Simulation summary

r2SCAN predicts that orthorhombic NbNa<sub>3</sub>OF<sub>6</sub> (P2<sub>1</sub>2<sub>1</sub>2<sub>1</sub>, orthorhombic) has a heat of formation of -3.17 eV atom⁻¹.
r2SCAN gives orthorhombic AlBiSr<sub>2</sub>S<sub>5</sub> (Cmc2<sub>1</sub>, orthorhombic) a heat of formation of -1.60 eV atom⁻¹.